crystal  system  theory  remark  Bader effective charge of the Ga being attacked [e]  QTAIM charge of the leaving O atom [e]  net Bader charge on the reacting molecule's attacking H [e]  AIM charge on the hydrogen atom being transferred [e]
glassy Ga₂O₃  reaction Ga-O + H2 → Ga-H + H-O of one molecule with one Ga-O bond, unreacted molecule beside one Ga–O bond (1.79 Å, chosen for a low saddle-point energy), Ga under attack 4-fold coordinated by O, leaving O 2-fold by Ga at 103° to the bond  r2SCAN+rVV10  a learned potential made the glass; other bonds change too  1.97  -1.29  -0.01  0.00